{"compound": "nickel monoaluminide (NiAl)", "space_group": "Pm-3m", "system": "point defect V_Al", "method": "r2SCAN + dilute-defect thermodynamics", "remark": "not checked against measurements", "effective E_f of the defect in stoichiometric material at low T [eV]": 1.81}
{"compound": "bare TiN(100)", "system": "full inhibitor layer of butyltrihydroxysilane (bound by Si(nBu)(OH)3 → SiC4H11O3* + ½ H2), 1.78 nm² cell, 5.6 molecules per nm²", "method": "r2SCAN+rVV10", "remark": "its electronic state is in doubt", "Φ [eV]": 3.66}
{"compound": "gas-phase reaction As(SiH3)3 → As(SiH3)2 + SiH3", "method": "a collision-limit estimate on PBE0-D3(BJ)", "remark": "not checked against measurements", "upper bound on log10(k∞/s⁻¹) at 200 °C": -12.0, "upper bound on log10(k∞/s⁻¹) at 300 °C": -6.6, "upper bound on log10(k∞/s⁻¹) at 400 °C": -2.9}
{"compound": "gas-phase EI fragmentation InFI + e⁻ → [InF]⁺ + I + 2e⁻", "method": "CCSD(T)//ωB97X-D3(BJ)", "remark": "not checked against measurements", "thermodynamic threshold energy at 0 K [eV]": 10.70}
{"compound": "adsorbed O₂ on bare Ru(0001)", "system": "coverage 0.99 per nm², intact", "method": "r2SCAN+rVV10", "remark": "a lower site may have been missed; at best metastable, as a reacted form is lower in r2SCAN+rVV10", "net charge of the adsorbed species by Bader partitioning [e]": -0.94, "ΔΦ_ads [eV]": 0.24, "absolute Hirshfeld spin moment of the adsorbate [μB]": 0.00}
{"compound": "Ir(001)/P4mm-PbTiO₃(001)/Ir(001) junction in short circuit", "system": "17 cation planes thick, ending in TiO2, fcc Ir strained to fit the film, abrupt single-domain model", "method": "PBEsol on r2SCAN+rVV10 geometries", "remark": "the same calculation in HSE06 missed its lab check; carriers spilled into the film in r2SCAN+rVV10, so barriers and fields reflect a pinned band edge, not the interface", "n-type Schottky barrier with polarisation pointing away from the interface [eV]": 0.35, "EC − EF at the interface that the polarisation points towards [eV]": -0.37, "hole barrier height for polarization directed away from the interface [eV]": 1.29, "hole SBH at the interface on the head side of the polarization vector [eV]": 2.02}
{"compound": "reaction Ni(dmap)* + H* → Ni* + Hdmap* on Si-terminated NiSi2(111)", "system": "Hdmap: 1-dimethylamino-2-propanol, dmap: 1-dimethylamino-2-propoxide", "method": "RPBE//rev-vdW-DF2", "remark": "this method puts whole depositions too far uphill", "ΔE of reaction with adsorbates at infinite separation [eV]": 1.06}
{"compound": "a-La₂Si₂O₇", "system": "reaction Si-O + H2O → Si-OH + H-O of one molecule with one Si-O bond, at one 1.64 Å bond picked as typical, with the attacked Si bonded to 4 O, and the leaving O to 1 Si and 2 La at angles of 95° and 118° to the bond", "method": "transition-state theory on r2SCAN+rVV10", "remark": "not checked against measurements; a learned potential made the glass; other bonds change too; may be several orders of magnitude too high; the search is unsure in glasses with a metal; the highest of 3 saddles; rough, as the saddle's unstable mode wasn't resolved; a higher saddle may lie on the way; no tunnelling or back reaction", "base-10 logarithm of the per-bond reaction rate in s⁻¹ under equilibrium with the gas phase (p = 1 bar, T = 25 °C)": -15.5}
{"compound": "(O₂)_i in low-density a-InGaZnO₄ (ρ = 4.75 g cm⁻³)", "system": "at a site beside a void where it rests at charge 0 as a triplet O2 molecule, with O bonded to no metal, and O bonded to Zn at 2.45 Å", "method": "HISS", "remark": "a learned potential made the glass; not checked against measurements, and a related check on crystals missed; one site in one model; includes a lasting rearrangement of the glass", "effective two-electron correlation energy (U_eff) [eV]": 0.76}
{"compound": "pristine GaAs(110)", "system": "surface As atom (bonded to 3 Ga, and to Mo of the adsorbate; 0.3 Å below the adsorbate-free surface's top heavy atom) beside the adsorbed product of the step MoO2Cl2 → MoO2Cl* + Cl*, coverage 0.74 per nm²", "method": "r2SCAN+rVV10", "remark": "the product may have lower forms", "d_min(As–Ga) [angstrom]": 2.50, "maximum bond distance r_max(As–Ga) [angstrom]": 2.63, "substrate–adsorbate bond distance d(As–Mo) [angstrom]": 2.46}
{"compound": "wurtzite Al₀.₇₅Sc₀.₂₅N doped with 8.33% Y on the cation sites", "system": "(0001) film at +1% biaxial strain, one quasi-random Al32Sc12Y4N48 cell, single domain", "method": "DFT (PBEsol)", "remark": "the same calculation in r2SCAN+rVV10 missed its lab check", "piezoelectric modulus d33,f of a laterally clamped film along the surface normal [pm/V]": 15.60}
{"compound": "AlCu", "space_group": "C2/m", "system": "site-exchange disorder, long-range order parameter 0.90, where 1 is ordered and 0 random", "method": "r2SCAN on PBEsol geometries", "approx. Al share of PDOS(EF) [%]": 26, "approx. Cu share of PDOS(EF) [%]": 74}
{"compound": "amorphous indium gallium zinc oxide with an atomic ratio of In:Ga:Zn = 4:1:1", "system": "O atom (bonded to 3 In and 1 Zn; 2.35 Å from the defect) at interstitial H (charge +1; as a hydroxyl; nearest metals In at 2.4 Å, In at 2.6 Å, In at 2.7 Å, Zn at 2.7 Å and In at 3.1 Å)", "method": "r2SCAN meta-GGA", "remark": "not checked against measurements; a learned potential made the glass; without the cell's charged background, about 0.2 eV higher per unit of positive charge; with the core hole its sign may differ", "O 1s XPS binding energy shift (initial-state approximation) referenced to the mean of all O sites in the defect-free film [eV]": 0.25, "O 1s binding energy shift without final-state effects, relative to the same atom in the absence of the defect [eV]": 0.13}
{"compound": "the gas-phase dissociative ionization e⁻ + Ni(MeCp)(allyl) → Ni(MeCp)⁺ + allyl + 2 e⁻", "method": "r2SCAN-D4//ωB97X-D3(BJ)", "remark": "not checked against measurements; the double hybrid and the other functionals disagree; a ground state's spin is unsure", "thermodynamic threshold energy at 0 K [eV]": 9.94}
{"compound": "aqueous cleavage of the B-N bond of B(NH2)(OH)-NHB(NH2)2 (a cluster model of boron nitride) by HF2⁻", "system": "3 further explicit waters, etchant at 1 mol/L, associative path", "method": "B3LYP-D4/C-PCM", "remark": "this method missed its lab check", "free energy difference at 25 °C between the two points that fix the ωB97M-V barrier (upper minus lower) [kJ mol⁻¹]": 51.6}
{"compound": "the reaction CH2NH2* → CHNH2* + H* on Si-terminated tetragonal WSi2(112)", "method": "r2SCAN+rVV10//rev-vdW-DF2", "remark": "not checked against measurements; the surface itself rearranges", "ΔE of reaction with adsorbates at infinite separation [eV]": 0.21}
{"compound": "fluorinated α-Al₂O₃(0001) with 15.3×10¹⁴ F/cm²", "system": "reaction Al* + 3 F* + Sn(acac)2(g) → Al vacancy + AlF2(acac)(g) + SnF(acac)(g) at a top Al atom (originally bonded to 3 O and 3 F), 1.37 nm² cell", "method": "r2SCAN+rVV10", "remark": "this method missed its lab check on which materials etch", "energy of the overall reaction per atom removed [eV]": 3.43}
{"compound": "hydrogenated amorphous SiC with 42 atomic percent hydrogen (simulated as Si₄₀C₄₄H₆₀)", "system": "reaction Si-Si + HF → Si-F + H-Si of one molecule with one Si-Si bond, at one 2.4 Å bond picked as typical, with the attacked Si bonded to 1 H, 1 C and 2 Si, and the leaving Si to 3 C and 1 Si at angles of 89°, 111° and 119° to the bond", "method": "r2SCAN+rVV10", "remark": "the glass is a bond-switching model", "ZPE(pre-reaction complex) − ZPE(free molecule) − ZPE(empty glass) [eV]": 0.05, "ZPVE contribution to the reaction energy ΔEr (w.r.t. the gas-phase reactant and guest-free glass) [eV]": 0.06}
{"compound": "non-polar orthorhombic (Pbcn) HfO2 with Gd on 6.25% of the cation sites and compensating vacancies on 1.56% of the O sites", "system": "stress-free, one quasi-random Hf30Gd2O63 cell", "method": "DFT (PBEsol)", "remark": "not checked against measurements", "relative energy with respect to the ferroelectric Pca2_1 phase [meV per formula unit]": 83.3}
{"compound": "Mo(CH₃NCH₂) on Si-terminated tetragonal MoSi₂(112)", "method": "RPBE//rev-vdW-DF2", "remark": "the same calculation in rev-vdW-DF2 missed its lab check", "ΔE_form (ref. Mo(s), CH₄(g), NH₃(g), H₂(g)) [eV]": 2.16}
{"compound": "RhCp(CO)2 adsorbed on Al/Rh-terminated RhAl(110)", "method": "rev-vdW-DF2", "remark": "this method missed its lab check on binding energies", "ΔG_ads (harmonic approximation, 200 °C, 10 Pa) [eV]": -1.20, "ΔG_ads (harmonic approximation, 300 °C, 10 Pa) [eV]": -0.90, "ΔG_ads (harmonic approximation, 400 °C, 10 Pa) [eV]": -0.61}
{"compound": "WF6", "space_group": "Pnma", "method": "RPBE//rev-vdW-DF2", "remark": "has imaginary modes; on a k-mesh that can miss the band edges", "calculated bandgap [eV]": 5.12}
{"compound": "t-Hf₀.₅Zr₀.₅O₂ (space group P42/nmc) co-doped with 6.25% Ga and 6.25% Sc on cation sites plus 3.12% compensating V_O per O site", "system": "stress-free, one quasi-random Hf14Zr14Ga2Sc2O62 cell", "method": "r2SCAN+rVV10", "average Born effective charge of Ga [e]": 3.26, "average Born effective charge of Hf [e]": 5.25, "average Born effective charge of Zr [e]": 5.31, "average Born effective charge of Sc [e]": 3.96, "average Born effective charge of O [e]": -2.62}
{"compound": "a-ScSi", "system": "melt-quenched", "method": "DFT (PBEsol)", "remark": "a learned potential made the glass", "mass density (ρm) [g cm⁻³]": 3.31, "volume change from the Cmcm crystal with as many atoms (uncertain by 0.5 points or more) [%]": 3.7}